Calculated properties

DFT-r2SCAN run on AuOF [R-3], 197Au Mössbauer spectrum finished: Au quadrupole splitting = 0.59 mm/s, EFG tensor eigenvalue Vzz for Au = 5.35 ×10²¹ V/m², asymmetry parameter η of the Au EFG tensor = 0.46
r²SCAN+rVV10 run on CuAuSe2 [C2/m] finished: EFG tensor eigenvalue Vzz for Au = -41.3 ×10²¹ V/m², asymmetry parameter η of the Au EFG tensor = 0.03
r²SCAN + SOC run on SnPtNi4 [P6/mmm, #191] finished: magnetocrystalline anisotropy constant = -1.34 MJ/m³, magnetic anisotropy energy (MAE) = -0.16 meV per magnetic atom
r²SCAN + SOC run on CoPdB [Fdd2] finished: orbital magnetic moment of cobalt with spins along the b axis = 0.028 μB
DFT-r2SCAN run on PaCrSr2S6 [P21/c, #14] finished: Néel point = 17 K, mean-field ordering temperature = 24 K, energy width of the spin-wave spectrum = 5.6 meV, fastest spin-wave speed = 4.1 km s⁻¹, lowest magnon velocity = 1.7 km s⁻¹
r²SCAN + SOC run on GdLi3As2 [P-3m1, #164] finished: Gd orbital moment for magnetization along the c axis = 0.015 μB
DFT-r2SCAN run on Ni21U2B6 [Fm-3m, #225] finished: real part of the dielectric function at 633 nm = -1.9
r²SCAN + SOC run on FeNb6P2 [P-62m, #189] finished: Fe orbital moment for magnetization along the c axis = 0.024 μB, orbital contribution to the Fe magnetic moment with spins oriented along the a axis = 0.025 μB
r²SCAN shifted to the HSE06 gap + SOC run on Bi2S2BrCl [Pmm2, #25] finished: α_dir(589 nm) = 30 per μm
HSE06 + SOC run on Cu2SiO3 [Imm2, #44], free holes finished: 300 K Seebeck coefficient when doped to 1e+18 carriers per cubic centimeter = 728 μV/K, 300 K Seebeck coefficient when doped to 1e+19 carriers per cubic centimeter = 530 μV/K, 300 K Seebeck coefficient when doped to 1e+20 carriers per cubic centimeter = 335 μV/K, 300 K Seebeck coefficient when doped to 1e+21 carriers per cubic centimeter = 162 μV/K
r²SCAN + SOC run on Ru2CoMn3As3 [Amm2, #38] finished: Co orbital moment for magnetization along the c axis = 0.009 μB
r²SCAN with HSE06 band edges run on fergusonite NbYO4, Fe at the Nb position (FeNb) finished: transition level ε(-2/-3) measured down from the CBM = 0.45 eV
r²SCAN + SOC run on ScMn2Pd9 [P4/mmm] finished: Mn orbital moment for magnetization along the c axis = 0.013 μB, orbital contribution to the Mn magnetic moment with spins oriented along the a axis = 0.012 μB
r²SCAN with HSE06 band edges run on normal spinel Mg2TiO4 [Fd-3m], interstitial Ti, in the growth that favours it most finished: formation energy (charge +1, Fermi level at VBM) = -1.17 eV, formation energy (charge 0, Fermi level at VBM) = 3.69 eV
r²SCAN+rVV10 run on NpU2Rb2S6 [C2/m, #12] finished: EFG tensor eigenvalue Vzz for Rb = -4.96 ×10²¹ V/m², asymmetry parameter η of the Rb EFG tensor = 0.03, absolute value of the nuclear quadrupole coupling constant of rubidium = 16.0 MHz, max. NQR freq. (Rb) = 8.00 MHz
r²SCAN+rVV10 run on PuNI [P4/nmm, #129] finished: valence band edge splitting ΔEv between spin channels = 1.13 eV, spin splitting between the conduction band edges = 1.28 eV